rhombohedral Sc5Ca3N7 (space group R3m, no. 160) | DFT-r2SCAN | density: 3.63 g/cm³ | energy above competing phases: 150 meV/atom | cohesive energy: 5.61 eV/atom
tetragonal ZrOSe (space group P4/nmm, no. 129) | DFT-r2SCAN | density: 6.86 g/cm³ | energy above competing phases: 58 meV/atom | cohesive energy: 6.29 eV/atom
NaFe5O8 (space group C2/m) | r²SCAN+U | density: 4.70 g/cm³
Ti7O10 (space group Cm) | r²SCAN+U | density: 4.55 g/cm³ | states at Fermi level: 0.117 per eV per atom
trigonal Ti2Mg2C (space group P-3m1, no. 164), spin polarisation off | DFT-r2SCAN | density: 3.11 g/cm³ | cohesive energy: 4.53 eV/atom | states at Fermi level: 0.46 per eV per atom
rhombohedral CuNaAs2O6 (space group R3, no. 146) | DFT-r2SCAN | density: 4.86 g/cm³ | energy above competing phases: 68 meV/atom | cohesive energy: 4.08 eV/atom
orthorhombic Co2BaO4 (space group Cmc21, no. 36) | r²SCAN+U | density: 5.01 g/cm³ | energy above competing phases: 49 meV/atom
tetragonal CoBa4O5 (space group P4/nmm, no. 129) | DFT-r2SCAN | density: 6.08 g/cm³ | energy above competing phases: 55 meV/atom | cohesive energy: 5.15 eV/atom
trigonal Zn2SrN2 (space group P-3m1, no. 164) | DFT-r2SCAN | density: 6.10 g/cm³ | energy above competing phases: -6 meV/atom | cohesive energy: 3.29 eV/atom
rhombohedral ordered Rb0.5Na0.5CrO2 (space group R-3m, no. 166) | r²SCAN+U | density: 4.96 g/cm³ | energy above competing phases: 22 meV/atom
trigonal Ti8N (space group P-3m1, no. 164) | DFT-PBE | density: 4.60 g/cm³ | energy above competing phases: 14 meV/atom | cohesive energy: 5.71 eV/atom | states at Fermi level: 0.71 per eV per atom
Cs2PtAs2 (space group Cmcm) | DFT-PBE | density: 5.70 g/cm³ | cohesive energy: 3.10 eV/atom